Simulation summary

Cs2HgCl4 in Pnma, (111) surface; r2SCAN+rVV10; surface energy: 0.22 J/m²
TlTbS2 (0001) surface in R-3m, rhombohedral; r2SCAN+rVV10; surface energy: 0.33 J/m²
ThCu2Ge2 in I4/mmm, (103) surface; r2SCAN; surface energy: 0.91 J/m²
K3Ge13Si4 in Fd-3m, (311) surface; r2SCAN; surface energy: 0.44 J/m²
TlIn2O4 (111) surface in Fd-3m, cubic; r2SCAN; surface energy: 0.75 J/m²
CuSiAsS (0001) surface in P3m1, trigonal; r2SCAN (remark: may be polar); surface energy: 0.52 J/m²
BaAcCu4 in C2/m, (113) surface; r2SCAN; surface energy: 0.72 J/m²
CsSc2ZrTe2 in P4/mmm, (001) surface; PBEsol; surface energy: 0.22 J/m²